Calculated properties

Formula & Symmetry & Case & Functional & Result \\
\hline
KHgSe & #12 & - & PET-MAD-S 1.6+D3(BJ) (machine-learned potential) & mean atomic volume 30.2 Å³/atom \\
Ga8Se3S5 & P1 & neutral Ga vacancy (site 2 of 8), 32-atom cell & r²SCAN+D3(BJ) & mean outward displacement of first-shell atoms from the defect site -0.195 Å; maximum atomic displacement in the host lattice 1.426 Å \\